First-principles data

Within WC, Mo substituting for Ni in 2H-BaNiO3 (P63/mmc) (12.5% Mo) is found to have a total magnetic moment per cell of 2 μ_B and a largest single-site spin moment (m_max) of 0.633 μ_B.
A (010)-oriented surface of BaAg (Pnma, orthorhombic) (d_slab = 4.9 Å) was studied in GGA-PBEsol (remark: doubtful), where its N(E) within ~0.2 eV of EF equals 0.543 states/eV per atom.
A sheet of TeSe2 (C2/m) (4 layers) was studied in rVV10, where its EA equals 4.62 eV.
TiSb4 (Cmmm) was studied in GGA-PBEsol, where its calculated density equals 6.863 g/cc, its average nearest-neighbor distance ⟨dNN⟩ equals 2.872 Å, its cell length a equals 6.459 Å, its b-axis length equals 12.74 Å, its cell length c equals 3.146 Å and its mean bond length at the Sb site for 2-fold coordination equals 2.872 Å.
A (11-20)-oriented surface of Sc4Pt2CuZn (R-3m, rhombohedral) (d_slab = 6.9 Å) was studied in HISS, where its N(E) within ~0.2 eV of EF equals 0.563 states/eV per atom.
A (110)-oriented surface of LiCdBO3 (P-1, triclinic) (d_slab = 4.4 Å) was studied in HSEsol, where its computed lowest direct band-gap energy E_dir equals 4.045 eV.
CaGa4O7 (C2/c) was studied in DFT-LDA (remark: doubtful: it includes the strain energy of another functional's geometry), where its formation energy per atom equals -2.40 eV atom⁻¹.
A (010)-oriented surface of TaRhGe (Pnma, orthorhombic) (d_slab = 7.7 Å) was studied in HSE (remark: doubtful: it includes the strain energy of another functional's geometry), where its surface energy γ equals 2.67 J/m².
YZr2Ga9 (P4/mmm, tetragonal) was studied in GGA-PBEsol (remark: doubtful), where its N(E) within ~0.4 eV of EF equals 0.378 states/eV per atom.
When ZnS (β, F-43m) is measured, the band gap is 3.6 eV (0 K). Within HSE, ZnS (Cm, monoclinic) is found to have a computed largest eigenvalue gap in the neighborhood of the Fermi level of 3.441 eV and a computed gap between the highest occupied and lowest unoccupied levels of 3.441 eV.
Within HISS, the point defect Pt_Ag^0 in Ru2PtAg (Cm, monoclinic) (cell size N_atoms = 36) is found to have a N(E) within ~0.4 eV of EF of 0.622 states/eV per atom.
A (010)-oriented surface of Mg2HgS3 (Fdd2, orthorhombic) (d_slab = 6.1 Å) was studied in HSE12 (remark: doubtful: it includes the strain energy of another functional's geometry), where its surface energy γ equals 0.45 J/m².
The (100) surface of HfZr2Ga2 (P4/mbm) (10.8 Å film) was studied in HSE (remark: doubtful: it includes the strain energy of another functional's geometry), where its surface energy γ equals 2.20 J/m².
Within HSE, a (11-20)-oriented surface of Y2BiTe (R-3m, rhombohedral) (d_slab = 10.9 Å) (remark: doubtful: it includes the strain energy of another functional's geometry) is found to have a surface energy γ of 0.84 J/m².
Within MACE-MPA-0 (machine-learned potential), a (10-10)-oriented surface of Ti2AlN MAX phase (d_slab = 10.3 Å) is found to have a surface energy γ of 2.46 J/m².
Within r²SCAN, the point defect V_Sc^0 (site 1 of 3) in Sc5N4 (R-3m, rhombohedral) (cell size N_atoms = 36) is found to have a N(E) within ~0.4 eV of EF of 0.246 states/eV per atom.